Simulation summary

Crystal; Symmetry; Case; Functional; Remark; Enthalpy of formation [eV per atom]; expt.
magnesium chromium telluride MgCr₅Te₈; F4̄3m, #216; -; DFT-r2SCAN; doubtful: it includes the strain energy of another functional's geometry; -0.52; -
molybdenum tantalum selenide MoTa₂Se₄; C2/m, #12; -; PET-OMat-S (machine-learned potential); -; -0.57; -
copper monoselenide (CuSe); C2/m, #12; -; DFT-r2SCAN; -; -0.13; CuSe (P63/mmc): formation enthalpy -39.5 kJ/mol (298 K)
Mn2Pt5Co; P3m1; -; DFT-r2SCAN; -; -0.23; -
Cu2NiSiSe4; Pmn21; -; DFT-PBEsol; -; -0.23; -
Ta-Ir compound TaIr; Cmcm, #63; -; r²SCAN+rVV10; doubtful: it includes the strain energy of another functional's geometry; -0.65; -
cesium thallium magnesium antimonide CsTlMg₂Sb₂; P3̄m1, #164; -; MACE-MPA-0 (machine-learned potential); -; -0.36; -
tin rhenium fluoride SnReF₆; R3̄, #148; -; SevenNet-l3i5 (machine-learned potential); -; -2.12; -
K₄Cd₄As₂BiSb; I4mm, #107; -; DFT-PBEsol; -; -0.37; -
C54H58Si2; P-1; -; PET-OMAD-S+D3(BJ) (machine-learned potential); -; -0.04; -
aluminum tantalum carbide Al₂TaC₂; C2/c, #15; -; DFT-r2SCAN; -; -0.04; -
AlGa3Sn4S4; Pm; -; BEEF-vdW; doubtful: it includes the strain energy of another functional's geometry; -0.37; -
Ca₂SiTe₄; Imma, #74; Imma order with 62% unlike pairs; DFT-PBEsol; -; -0.63; -
lanthanum copper selenide LaCuSe₂; P6₃/mmc, #194; -; DFT-r2SCAN; -; -1.37; -
strontium lead zirconium oxide SrPbZr₃O₈; Cm, #8; -; MACE-MPA-0 (machine-learned potential); -; -3.09; -
RbCuGeF6; P312; -; BEEF-vdW; -; -2.35; -